First-principles data

compound & space group & case & experiment & functional & remark & γ_surf [J/m²] \\
\hline
La4YSe5(001) surface & I4/m, No. 87 & film thickness 11.9 Å & - & r2SCAN+SOC & doubtful: it includes the strain energy of another functional's geometry & 0.54 \\
IrCoGe2(110) surface & Fm-3m, No. 225 & film thickness 8.5 Å & - & LDA & doubtful: it includes the strain energy of another functional's geometry & 0.90 \\
AlB2-type magnesium diboride(10-11) surface & P6/mmm, No. 191 & film thickness 12.7 Å & - & optB86b-vdW & doubtful: it includes the strain energy of another functional's geometry & 2.07 \\
Fe2NiAs(110) surface & I-4, No. 82 & film thickness 12.9 Å & - & r2SCAN & doubtful: it includes the strain energy of another functional's geometry & 0.74 \\
Cr & Im-3m & (311) surface, 5.5 Å film & Cr (bcc, Im-3m): mean surface energy = 2.2 J/m² & PET-OMat-S (machine-learned potential) & - & 3.52 \\
LiRhSe2 & P-3m1 & (10-10) surface, 13.0 Å film & - & MS2 & doubtful: it includes the strain energy of another functional's geometry & 0.86 \\
Ir8Cu & I4/mmm & (100) surface, 16.2 Å film & - & r2SCAN & - & 3.07 \\
NbRuP & Pnma & (010) surface, 7.4 Å film & - & r2SCAN & - & 2.71 \\
Ta5Au & Cmmm & (100) surface, 6.9 Å film & - & HSE06 & doubtful: it includes the strain energy of another functional's geometry & 2.76 \\
CaAl2Si2-type BaMg2As2(11-20) surface & P-3m1, No. 164 & film thickness 13.4 Å & - & r2SCAN+rVV10 & - & 0.86 \\
Cs2ThH2S4(110) surface & P-1, No. 2 & film thickness 6.5 Å & - & r2SCAN & - & 0.36 \\
Y4Zn3Al(10-10) surface & R-3m, No. 166 & film thickness 7.2 Å & - & PBEsol & - & 1.35 \\
Ta2NbRu(110) surface & Fm-3m, No. 225 & film thickness 13.5 Å & - & HISS+SOC & doubtful: it includes the strain energy of another functional's geometry & 2.87 \\
Hf4CuP & P4/mcc & (101) surface, 8.1 Å film & - & r2SCAN & - & 1.95 \\
CaPdZnGa(11-20) surface & R3m, No. 160 & film thickness 8.7 Å & - & PBEsol & - & 1.09 \\
hexagonal palladium monotelluride(11-20) surface & - & film thickness 12.5 Å & - & LDA & doubtful: it includes the strain energy of another functional's geometry & 0.70 \\
YPt2Si(100) surface & Pnma, No. 62 & film thickness 3.6 Å & - & BLYP & doubtful: it includes the strain energy of another functional's geometry & 1.17 \\
Mn6Co5Pt(001) surface & Immm, No. 71 & film thickness 18.2 Å & - & HISS & doubtful: it includes the strain energy of another functional's geometry & 0.88 \\
CaMnRhP2(100) surface & I-4m2, No. 119 & film thickness 5.9 Å & - & PET-OMat-S (machine-learned potential) & - & 1.34 \\
ScNiAl2(001) surface & Cmcm, No. 63 & film thickness 13.3 Å & - & r2SCAN & - & 2.07 \\
SrMg4(110) surface & I4/m, No. 87 & film thickness 10.2 Å & - & PBEsol & - & 0.69 \\
Pb4SnS5 & I4/m & (110) surface, 13.1 Å film & - & PET-OMat-S (machine-learned potential) & - & 0.24 \\
RuNiAl(001) surface & Cmcm, No. 63 & film thickness 7.5 Å & - & MACE-MPA-0 (machine-learned potential) & - & 2.05 \\
K2Pd3Se4(110) surface & Fmmm, No. 69 & film thickness 8.2 Å & - & r2SCAN & - & 0.78 \\
YScIrNi(110) surface & F-43m, No. 216 & film thickness 6.9 Å & - & PBEsol & - & 1.49 \\
Hf5Ru4Ni(110) surface & P4/mmm, No. 123 & film thickness 4.5 Å & - & r2SCAN+rVV10 & - & 2.40 \\
Tl2HgSe2 & Pbam & (010) surface, 17.1 Å film & - & PBEsol & - & 0.28 \\
SrMg2PtGa(100) surface & I4mm, No. 107 & film thickness 8.7 Å & - & r2SCAN & - & 0.92 \\
Zr2TaSi2(100) surface & P4/mbm, No. 127 & film thickness 13.7 Å & - & TM & doubtful: it includes the strain energy of another functional's geometry & 2.98 \\
Sc6SiSe3S2 & C2/m & (010) surface, 5.6 Å film & - & PBEsol & - & 1.09 \\
Ru4NiAl5(110) surface & P4/mmm, No. 123 & film thickness 8.4 Å & - & MACE-MPA-0 (machine-learned potential) & - & 2.15 \\
Mg4Ga2N & I41/amd & (110) surface, 6.0 Å film & - & HSE12 & doubtful: it includes the strain energy of another functional's geometry & 1.23 \\